Calculated properties

Task: estimate the ωB97M-V/SMD//B3LYP-D4 result for the aqueous reaction of water with the SiGe model cluster Si(OH)2F-GeH3 that breaks the Si–Ge bond (+3 explicit H2O, pure H2O, associative) (remark: this method missed its lab check; ωB97M-V's barriers for Ge and SiGe are far above those from measured etch rates).
Answer: gas-phase electronic contribution to the activation free energy at 25 °C 73.9 kJ/mol, implicit solvation term in ΔG‡ (25 °C) -51.5 kJ/mol, zero-point component ΔE_ZPE of the Gibbs activation energy at 25 °C 2.6 kJ/mol, thermal contribution to the activation enthalpy (excluding zero-point energy) at 25 °C -2.9 kJ/mol and −TΔ‡S (25 °C) 48.8 kJ/mol